Relaxed structures from a DFT study of the reaction Si-O + H2S → Si-SH + H-O of one molecule with one Si-O bond in fluorosilicate glass (SiOF) with 7% F (modelled as Si36F8O68)

They can include metastable forms, forms that only their symmetry keeps from distorting, and reference structures, such as a clean host or a free molecule. Many lattices were held, and may come from another functional. Learned potentials proposed many of the starting structures, and made any amorphous part.

A cell of the film after the reaction (8 F, 2 H, 68 O, 1 S and 36 Si atoms), relaxed in r2SCAN+rVV10:
115
Lattice="11.5914 -0.0916 -0.1831 -0.0939 12.4355 0.1593 -0.1826 0.161 11.8605" pbc="T T T"
O 5.191 0.137 -0.066
Si 8.861 4.518 0.038
O 5.237 3.268 0.078
O 10.237 0.953 0.515
O 1.388 6.185 0.496
F 5.668 7.358 0.534
Si 0.849 7.707 0.464
O 2.088 8.761 0.462
O 8.976 10.982 0.595
Si 10.372 11.777 0.698
O 7.729 3.649 0.795
Si 2.733 5.366 0.792
Si 7.466 10.514 0.834
O 9.463 5.601 1.072
Si 6.288 3.166 1.283
O 2.41 3.911 1.406
O 7.442 9.006 1.422
Si 5.668 0.23 1.483
O 6.375 1.646 1.792
Si 6.478 7.776 1.827
O -0.046 7.959 1.766
F 3.567 6.169 1.881
O 6.655 11.478 1.863
O 11.096 11.276 2.049
O 7.334 6.508 2.324
O 4.371 0.083 2.433
F 5.785 4.066 2.479
Si 8.815 5.908 2.526
F 0.82 2.309 2.651
Si 2.075 3.261 2.839
O 5.461 8.18 3.012
Si 11.164 7.702 3.136
O 9.709 7.012 3.276
O 3.324 2.378 3.354
O 8.783 4.524 3.369
Si 10.671 10.73 3.504
Si 3.703 0.843 3.697
O 11.055 9.184 3.74
O 9.082 10.973 3.722
O 1.681 4.421 3.871
O 2.342 0.101 4.102
O 0.634 6.852 4.107
Si 5.182 7.692 4.525
F 5.162 6.116 4.608
Si 9.429 4.055 4.774
Si 0.791 5.393 4.8
O 6.753 11.547 4.806
O -0.141 11.672 4.815
O 4.767 0.745 4.919
O 9.483 2.446 4.943
O 10.938 4.635 4.87
O 3.752 8.224 5.04
Si 8.302 11.209 5.123
O 1.935 10.133 5.267
Si 1.391 11.653 5.293
O 6.343 8.251 5.491
Si 5.445 11.893 5.69
O 4.447 10.634 5.77
Si 3.288 9.518 5.89
O 9.027 12.39 5.942
O 8.498 4.65 5.953
O 8.403 9.84 5.984
Si 9.64 1.419 6.192
O 1.558 5.545 6.201
O 8.608 7.22 6.359
Si 7.635 8.497 6.408
O 11.188 1.437 6.69
O 1.491 12.244 6.792
Si 8.631 5.775 7.107
O 5.974 12.208 7.169
O 8.698 1.937 7.395
O 3.455 4.042 7.373
O 2.993 9.132 7.424
Si 2.371 5.237 7.541
Si 0.879 0.878 7.627
H 10.595 4.137 7.552
F 7.14 8.729 7.908
O 4.63 1.697 7.992
O 1.984 1.981 8.01
O 7.325 5.766 8.088
O 2.992 6.611 8.094
S 10.348 5.275 8.221
Si 3.399 2.696 8.304
Si 5.606 0.469 8.379
O 0.775 8.057 8.515
Si 2.409 8.069 8.489
F 1.394 4.701 8.681
O 9.693 7.86 8.8
Si 8.159 1.965 8.904
O 0.384 0.156 8.973
H 8.903 8.368 9.033
O 6.959 0.911 9.14
O 7.519 3.393 9.226
O 10.992 10.062 9.182
Si 11.124 8.448 9.268
Si 7.078 4.923 9.441
O 4.774 11.823 9.495
O 3.543 3.161 9.846
O 5.511 4.966 9.816
O 9.376 1.617 9.901
O 2.946 8.473 9.955
Si 0.243 11.319 10.101
O 1.735 10.775 10.395
Si 4.384 4.23 10.711
O 7.993 5.476 10.667
F 0.192 2.272 10.92
O -0.196 8.098 10.986
Si 5.056 11.404 11.026
Si 10.257 2.15 11.145
Si 2.648 9.615 11.063
O 3.398 5.363 11.301
O 6.53 10.762 11.253
O 11.129 11.59 11.308
O 9.857 3.664 11.493
O 4.012 10.292 11.548

A cell of the film after the gas was taken out (8 F, 68 O and 36 Si atoms), relaxed in r2SCAN+rVV10:
112
Lattice="11.5914 -0.0916 -0.1831 -0.0939 12.4355 0.1593 -0.1826 0.161 11.8605" pbc="T T T"
O 4.966 0.108 -0.008
F 5.841 7.256 0.281
Si 0.773 7.586 0.269
O 1.973 8.68 0.261
O 10.591 0.842 0.354
Si 8.873 4.298 0.385
O 1.391 6.112 0.494
O 8.841 11.194 0.577
Si 10.377 11.667 0.605
Si 2.792 5.383 0.769
Si 7.376 10.583 0.757
O 7.762 3.275 0.954
O 7.475 9.034 1.221
Si 6.204 3.061 1.276
O 2.516 3.882 1.288
O 11.353 7.853 1.287
Si 5.465 0.132 1.537
O 9.435 5.19 1.601
Si 6.518 7.792 1.605
O 6.061 1.588 1.882
F 3.554 6.191 1.902
O 6.509 11.423 1.851
O 11.042 11.242 2.004
O 7.339 6.59 2.286
F 5.736 4.11 2.363
F 0.83 2.317 2.478
O 5.37 8.251 2.64
Si 2.098 3.239 2.702
O 4.132 12.336 2.708
Si 8.728 5.987 2.827
Si 11.168 7.752 2.893
O 3.32 2.34 3.234
O 9.7 7.192 3.246
Si 10.68 10.717 3.48
O 11.207 9.199 3.581
Si 3.64 0.843 3.738
O 1.715 4.406 3.725
O 0.714 6.869 3.691
O 9.087 10.914 3.762
O 8.521 5.036 4.12
Si 5.223 7.948 4.215
O 2.267 0.209 4.255
F 5.268 6.395 4.504
Si 0.901 5.515 4.553
O 11.057 4.828 4.774
O 3.824 8.514 4.76
O -0.154 11.629 4.824
O 6.765 11.81 4.788
O 4.732 0.879 4.931
O 6.468 8.647 4.975
Si 8.311 11.431 5.095
Si 9.555 4.496 5.254
O 9.395 2.898 5.369
Si 1.335 11.712 5.413
O 9.183 0.267 5.532
O 1.975 10.234 5.476
Si 5.474 12.084 5.726
O 4.52 10.788 5.845
O 1.753 5.848 5.88
Si 3.409 9.617 5.864
O 8.28 10.197 6.154
Si 9.562 1.611 6.327
Si 7.384 8.864 6.28
O 8.319 7.583 6.459
O 9.29 5.191 6.696
O 11.082 1.572 6.884
O 1.336 12.344 6.893
O 2.942 3.881 7.249
O 5.985 12.45 7.21
Si 2.144 5.28 7.328
O 3.307 8.927 7.312
O 8.522 1.75 7.539
Si 8.87 6.512 7.525
F 6.444 9.021 7.548
Si 0.673 0.848 7.811
O 4.333 1.723 7.907
F 0.803 5.005 8.146
O 3.001 6.407 8.103
O 10.106 7.174 8.31
O 0.981 8.062 8.29
Si 5.434 0.648 8.384
O 1.764 1.85 8.448
Si 3.13 2.697 8.35
Si 2.598 7.956 8.379
O 7.699 6.185 8.59
Si 8.007 2.085 9.008
Si 11.214 8.11 8.98
O 10.8 9.688 9.015
O -0.083 12.345 9.106
O 7.794 3.662 9.165
O 6.603 1.332 9.266
O 4.66 11.941 9.469
Si 7.266 5.09 9.682
O 3.529 3.388 9.754
O 5.656 5.051 9.822
O 3.064 8.379 9.861
Si 0.004 10.984 9.957
O 9.094 1.596 10.09
O 1.56 10.545 10.113
F 0.019 2.386 10.488
Si 4.468 4.337 10.658
O -0.165 7.744 10.704
Si 2.568 9.531 10.884
Si 4.903 11.459 10.988
Si 10.247 2.127 11.084
O 8.002 5.39 11.105
O 6.399 10.864 11.2
O 10.971 11.132 11.238
O 3.529 5.473 11.318
O 3.846 10.325 11.419
O 9.912 3.588 11.664
O 5.134 3.421 11.816

A cell of the film with the gas or its products, at a minimum along the reaction's path (8 F, 2 H, 68 O, 1 S and 36 Si atoms), relaxed in r2SCAN+rVV10:
115
Lattice="11.5914 -0.0916 -0.1831 -0.0939 12.4355 0.1593 -0.1826 0.161 11.8605" pbc="T T T"
O 10.641 0.818 0.237
F 5.86 7.249 0.196
Si 0.773 7.585 0.2
O 1.985 8.666 0.176
Si 8.843 4.325 0.354
O 1.381 6.105 0.422
O 8.856 11.195 0.521
Si 10.399 11.649 0.537
Si 2.782 5.367 0.665
Si 7.388 10.586 0.681
O 7.71 3.377 1.005
O 7.483 9.036 1.145
Si 6.155 3.082 1.238
O 2.505 3.873 1.206
O 11.369 7.862 1.23
Si 5.451 0.127 1.437
O 9.454 5.248 1.523
Si 6.52 7.798 1.524
O 6.041 1.585 1.788
F 3.581 6.178 1.77
O 6.504 11.427 1.763
O 11.051 11.259 1.952
O 7.324 6.596 2.23
F 5.601 4.071 2.345
F 0.8 2.351 2.431
O 5.358 8.275 2.536
Si 2.089 3.249 2.63
O 4.107 12.33 2.597
Si 8.73 6.012 2.762
Si 11.164 7.764 2.834
O 3.298 2.326 3.152
O 9.681 7.235 3.182
Si 10.684 10.727 3.425
O 11.225 9.212 3.521
Si 3.625 0.825 3.642
O 0.678 6.855 3.644
O 1.755 4.43 3.654
O 9.089 10.91 3.7
O 8.528 5.04 4.037
Si 5.168 7.968 4.104
O 2.267 0.184 4.186
F 5.138 6.407 4.363
Si 0.871 5.488 4.484
O 11.043 4.732 4.648
O 3.778 8.568 4.632
O 11.423 11.554 4.594
O 6.746 11.775 4.699
O 4.737 0.869 4.815
O 6.422 8.601 4.903
H 5.571 4.002 5.047
Si 8.291 11.409 5.027
Si 9.537 4.471 5.182
O 9.328 2.88 5.336
Si 1.32 11.73 5.372
O 9.134 0.249 5.491
O 1.94 10.245 5.467
Si 5.462 12.077 5.637
O 1.675 5.829 5.84
Si 3.385 9.621 5.792
O 4.496 10.793 5.787
O 8.246 10.161 6.069
S 6.173 3.97 6.247
Si 7.353 8.827 6.197
Si 9.516 1.592 6.289
O 8.297 7.552 6.37
O 9.371 5.208 6.616
H 5.519 5.062 6.673
O 11.043 1.56 6.822
O 1.326 12.387 6.84
O 5.977 12.467 7.114
O 2.852 3.848 7.181
O 3.319 8.872 7.212
Si 2.081 5.259 7.282
Si 8.881 6.504 7.441
O 8.519 1.694 7.539
F 6.42 8.981 7.47
Si 0.631 0.856 7.769
O 4.175 1.596 7.782
O 2.99 6.371 8.027
F 0.76 5.022 8.139
O 10.097 7.193 8.233
O 0.985 8.044 8.223
Si 5.365 0.636 8.272
Si 3.075 2.661 8.271
Si 2.602 7.928 8.298
O 1.682 1.872 8.444
O 7.718 6.174 8.516
Si 11.217 8.103 8.91
O 10.812 9.68 8.94
Si 7.924 2.08 8.964
O 7.82 3.668 9.112
O -0.109 12.33 9.055
O 6.466 1.421 9.155
O 4.677 11.888 9.368
O 3.583 3.34 9.645
Si 7.275 5.093 9.617
O 5.661 5.056 9.733
O 3.078 8.365 9.772
Si 0.013 10.966 9.896
O 1.576 10.539 10.035
O 8.899 1.546 10.136
F 11.393 2.338 10.079
Si 4.473 4.325 10.557
O -0.172 7.741 10.638
Si 2.583 9.516 10.799
Si 4.92 11.437 10.894
Si 10.136 2.106 11.007
O 7.984 5.395 11.051
O 6.424 10.864 11.117
O 3.489 5.44 11.191
O 10.991 11.076 11.19
O 3.87 10.297 11.335
O 9.835 3.546 11.649
O 4.784 0.255 11.748
O 5.138 3.449 11.745

A cell of the film with the gas or its products, at a minimum along the reaction's path (8 F, 2 H, 68 O, 1 S and 36 Si atoms), relaxed in r2SCAN+rVV10:
115
Lattice="11.5914 -0.0916 -0.1831 -0.0939 12.4355 0.1593 -0.1826 0.161 11.8605" pbc="T T T"
F 5.851 7.224 0.211
Si 0.772 7.61 0.212
O 1.968 8.709 0.184
O 10.618 0.834 0.278
Si 8.855 4.324 0.354
O 1.393 6.139 0.444
O 8.834 11.206 0.519
Si 10.377 11.664 0.545
Si 2.779 5.376 0.69
Si 7.369 10.588 0.668
O 7.728 3.346 0.969
O 7.474 9.034 1.114
O 2.47 3.888 1.229
O 11.363 7.878 1.241
Si 6.178 3.073 1.268
Si 5.455 0.137 1.445
O 9.445 5.234 1.545
Si 6.519 7.799 1.523
O 6.067 1.578 1.827
F 3.589 6.166 1.803
O 6.481 11.41 1.761
O 11.033 11.249 1.953
O 7.333 6.612 2.244
F 0.776 2.351 2.447
F 5.681 4.07 2.393
O 5.365 8.289 2.539
Si 2.061 3.254 2.649
O 4.093 12.344 2.583
Si 8.732 6.015 2.775
Si 11.171 7.772 2.845
O 3.276 2.334 3.166
O 9.698 7.222 3.2
Si 10.668 10.73 3.432
O 11.212 9.217 3.536
Si 3.6 0.823 3.632
O 0.705 6.878 3.647
O 1.717 4.423 3.684
O 9.075 10.92 3.705
O 8.522 5.052 4.062
Si 5.194 7.971 4.108
O 2.237 0.175 4.155
F 5.202 6.407 4.35
Si 0.89 5.526 4.512
O 11.411 11.547 4.607
O 11.047 4.832 4.729
O 3.8 8.544 4.651
O 6.735 11.799 4.692
O 4.695 0.858 4.819
O 6.445 8.62 4.899
Si 8.28 11.436 5.028
Si 9.546 4.5 5.21
H 6.51 4.595 5.226
O 9.378 2.906 5.34
O 1.951 10.23 5.432
Si 1.32 11.712 5.359
O 9.129 0.28 5.476
H 4.97 3.448 5.456
Si 5.45 12.084 5.634
O 1.734 5.86 5.844
Si 3.391 9.613 5.792
O 4.502 10.786 5.788
O 8.235 10.2 6.084
S 6.032 3.797 6.195
Si 7.347 8.862 6.21
Si 9.554 1.606 6.279
O 8.296 7.594 6.407
O 9.257 5.204 6.64
O 11.097 1.554 6.769
O 1.36 12.357 6.833
O 5.971 12.478 7.108
O 2.831 3.861 7.228
O 3.304 8.883 7.221
Si 2.087 5.286 7.301
Si 8.848 6.526 7.476
F 6.394 9.02 7.466
O 8.603 1.705 7.564
Si 0.654 0.835 7.747
O 4.23 1.681 7.766
F 0.729 5.055 8.103
O 2.971 6.389 8.08
O 10.1 7.171 8.247
O 0.974 8.071 8.24
Si 5.387 0.675 8.264
Si 3.077 2.669 8.305
Si 2.591 7.951 8.32
O 1.714 1.825 8.452
O 7.685 6.219 8.554
Si 11.203 8.106 8.925
Si 7.963 2.109 8.962
O 10.775 9.677 8.957
O -0.138 12.323 9.014
O 6.505 1.444 9.134
O 7.85 3.699 9.093
O 4.665 11.954 9.37
Si 7.268 5.1 9.629
O 3.57 3.319 9.697
O 5.663 5.022 9.787
O 3.07 8.407 9.788
Si -0.021 10.978 9.887
O 1.544 10.561 10.028
O 8.906 1.58 10.163
F -0.17 2.4 10.296
Si 4.465 4.309 10.604
O -0.176 7.748 10.653
Si 2.562 9.56 10.804
Si 4.908 11.484 10.891
Si 10.151 2.119 11.034
O 7.997 5.399 11.057
O 6.402 10.882 11.106
O 3.482 5.437 11.217
O 10.964 11.117 11.179
O 3.836 10.365 11.333
O 4.805 0.302 11.75
O 9.875 3.574 11.656
O 5.105 3.442 11.812

A cell of the film after the reaction (8 F, 2 H, 68 O, 1 S and 36 Si atoms), relaxed in r2SCAN+rVV10:
115
Lattice="11.5914 -0.0916 -0.1831 -0.0939 12.4355 0.1593 -0.1826 0.161 11.8605" pbc="T T T"
F 5.936 7.157 0.123
O 1.95 8.637 0.095
O 4.997 12.277 0.151
O 10.367 0.921 0.279
Si 8.998 4.248 0.287
O 1.284 6.111 0.386
O 5.364 3.391 0.482
O 8.973 11.044 0.502
Si 10.416 11.753 0.539
Si 7.539 10.37 0.686
O 7.962 3.111 0.796
Si 2.647 5.397 0.818
O 11.155 7.984 0.918
O 7.715 8.812 1.083
Si 6.657 7.646 1.441
Si 6.518 2.868 1.459
O 9.552 5.072 1.551
F 3.552 6.391 1.671
Si 5.569 12.333 1.671
O 6.382 1.31 1.785
O 2.294 4.184 1.806
O 6.652 11.137 1.817
O 11.141 11.482 1.944
F 1.054 1.947 2.054
O 7.392 6.399 2.135
Si 11.116 7.91 2.546
O 5.544 8.231 2.452
Si 8.829 5.94 2.716
O 4.354 12.192 2.729
Si 2.044 2.944 2.779
F 6.411 3.659 2.821
O 3.472 2.221 3.023
O 9.737 7.223 3.022
O 0.874 7.196 3.069
O 11.105 9.315 3.318
Si 10.722 10.866 3.365
Si 3.794 0.767 3.658
H 2.937 5.774 3.658
O 9.144 11.112 3.655
H 1.32 7.257 3.93
Si 5.416 8.098 4.046
O 2.376 0.191 4.133
O 8.637 5.102 4.081
O 1.341 3.369 4.176
F 5.521 6.569 4.449
O 4.004 8.685 4.529
O 11.158 5.107 4.703
O 6.63 8.868 4.777
O -0.076 11.657 4.764
O 6.849 11.814 4.771
O 4.816 0.881 4.91
S 2.732 5.937 4.974
Si 8.42 11.513 5.047
Si 1.071 4.647 5.142
Si 9.687 4.611 5.209
O 9.699 2.995 5.264
O 2.04 10.24 5.347
Si 1.427 11.732 5.316
O 9.28 0.354 5.5
Si 3.481 9.631 5.73
Si 5.559 12.086 5.712
O 4.554 10.829 5.878
O 8.491 10.214 6.044
Si 9.723 1.712 6.247
Si 7.458 8.974 6.156
O 8.128 7.552 6.431
O 1.077 4.35 6.74
O 9.305 5.239 6.663
O 1.468 12.389 6.784
O 11.221 1.611 6.867
O 3.275 8.771 7.076
O 6.154 12.421 7.166
O 8.589 1.98 7.356
F 6.461 9.276 7.356
Si 8.732 6.508 7.5
Si 0.817 0.85 7.75
O 2.523 6.371 7.848
O 3.294 3.925 8.025
Si 1.997 4.867 7.963
O 0.778 8.283 7.999
O 4.582 1.636 8.057
Si 2.365 7.949 8.121
O 9.915 7.299 8.255
Si 5.694 0.526 8.412
O 1.96 1.728 8.497
O 7.585 6.063 8.566
Si 3.383 2.471 8.726
Si 11.099 8.204 8.836
Si 8.199 2.086 8.899
O -0.013 12.332 8.973
O 10.708 9.765 9.081
O 6.956 1.103 9.245
O 7.744 3.573 9.245
F 1.102 4.729 9.265
O 4.892 11.797 9.435
O 2.883 8.29 9.613
O 9.509 1.704 9.746
Si 7.212 5.004 9.737
Si 0.044 11.035 9.907
O 1.59 10.546 9.996
O 5.623 4.852 10.06
O 3.819 2.8 10.259
O -0.091 7.666 10.446
F 0.348 2.261 10.733
Si 2.555 9.445 10.701
Si 5.032 11.236 10.935
Si 10.423 2.167 10.987
Si 4.509 4.089 10.979
O 8.046 5.377 11.091
O 3.92 10.107 11.204
O 6.514 10.618 11.158
O 11.119 11.324 11.195
O 3.327 5.115 11.392
O 10.065 3.66 11.46
Si 0.527 7.745 11.929
